DFT results

r2SCAN+rVV10 predicts that Ba<sub>8</sub>Pd<sub>2</sub>As in P-1 has a D(E<sub>F</sub>) of 0.56 per eV per atom.